Q: What does GW (G₀W₀@HSE06) give for KBa₂SbO₅ (Immm)?
A: The computed direct band gap is 4.906 eV.